Simulation summary

According to r2SCAN+rVV10, RuOCl2 (space group Immm) (at 600 K) (remark: These force constants put the top of the spectrum at 860 cm⁻¹, where frozen waves give 912, so the fit is doubtful) has a phonon frequency at which cumulative κ_lat reaches 50% of the total of 97 cm⁻¹ and a phonon frequency at which cumulative κ_lat reaches 90% of the total of 348 cm⁻¹.
According to HSE06, Ag1 Dy1 Te2 (space group P-42_1m, no. 113) has an undoped a-axis Seebeck coefficient at 900 K of 316 μV K⁻¹ and a Seebeck coefficient Sc of the undoped material at 900 K of -226 μV K⁻¹.
At the r²SCAN level, α-dysprosium(III) sulfide (calculated at 300 K) shows an a-axis phonon thermal conductivity κph of 2.9 W/(m·K), a κL along b of 4.5 W/(m·K) and a c-axis phonon thermal conductivity kph of 3.0 W/(m·K).
At the r²SCAN level, AgMg2InS4 (space group I-42m) (remark: signs depend on the cell's orientation) shows a r63^ion of 1.06 pm/V and a r41^ion of 0.53 pm/V.
According to r²SCAN, K2Pt (space group Fm-3m) has a vibrational frequency with the highest IR intensity of 95 cm⁻¹, an intensity of the strongest infrared line of 178 km/mol, a total intensity of the IR-active modes of 178 km/mol and a maximum polar-mode LO frequency ωLO of 122 cm⁻¹.
According to r²SCAN, Cu2 La1 (space group P6/mmm, no. 191) has a thermal pressure coefficient along the a axis at 300 K of 3.1 MPa/K, a compressive thermal stress along b per unit temperature rise in a fixed cell at 300 K of 3.1 MPa/K and a temperature derivative of thermal pressure in the c direction at 300 K of 2.1 MPa/K.
At the r²SCAN level, calcium magnesium pyrophosphate (space group P-1, no. 2) (calculated at 600 K) shows a median mean free path of heat carriers of 2.0 nm, a median velocity of the phonons responsible for heat conduction of 3.1 km/s and a median lifetime of the phonons responsible for heat conduction of 0.70 ps.
According to r²SCAN, Ag1 Al1 Cd2 S4 (space group I-42m, no. 121) has an axial thermal expansivity (1/a)(da/dT) at 300 K of 8.8 ppm/K, an axial thermal expansivity (1/b)(db/dT) at 300 K of 8.8 ppm/K and an axial thermal expansivity αc at 300 K of -1.5 ppm/K.
At the r2SCAN + SOC level, CdO (space group Pm-3m) (remark: The undoped crystal's own electrons and holes change the coefficient by 10 μV/K or more up to 10²¹ per cm³ at 300 K, up to 10²¹ at 600 K and up to 10²¹ at 900 K, and the second set's often at heavier doping and lower temperature too. Those values hang on the overlap, and on giving electrons and holes the same relaxation time. r2SCAN can close a real gap. HSE06 gives these bands no gap) shows a thermopower S (undoped, T = 300 K) of 13 μV K⁻¹, a thermopower S (undoped, T = 600 K) of 11 μV K⁻¹ and a thermopower S (undoped, T = 900 K) of 6 μV K⁻¹.
According to r²SCAN, indium beta-alumina (InAl11O17) has a maximum polar-mode LO frequency ωLO of 1043 cm⁻¹.
According to r²SCAN, Al1 Ga3 O6 (space group R-3, no. 148) (calculated at 300 K) has a force from third-order IFCs as % of that from second-order IFCs at classical thermal displacements of 12, a percent 4-phonon contribution to τ⁻¹ of heat-carrying phonons of 4 and a 100 × κC/(κP + κC) of 6.
At the r2SCAN + SOC level, Ir2 P2 Sr1 (space group P3_221, no. 154) (remark: The undoped crystal's own electrons and holes change the coefficient by 10 μV/K or more up to 10¹⁸ per cm³ at 300 K, up to 10²⁰ at 600 K and up to 10²⁰ at 900 K, and the second set's often at heavier doping and lower temperature too. Those values, of which some even have their sign reversed, hang on the gap, and on giving electrons and holes the same relaxation time. r2SCAN usually makes a gap too narrow. HSE06 gives these bands a gap of 0.51 eV) shows an undoped a-axis Seebeck coefficient at 300 K of -163 μV K⁻¹, an undoped a-axis Seebeck coefficient at 600 K of -144 μV K⁻¹, an undoped a-axis Seebeck coefficient at 900 K of -129 μV K⁻¹, a Seebeck coefficient Sc of the undoped material at 300 K of 40 μV K⁻¹, a Seebeck coefficient Sc of the undoped material at 600 K of 52 μV K⁻¹ and a Seebeck coefficient Sc of the undoped material at 900 K of 32 μV K⁻¹.